Simulation summary

| crystal | symmetry | functional | magnetic moment [μB per atom] |
|---|---|---|---|
| NiBO₃ | R3̄c | r2SCAN+rVV10 | 0.20 |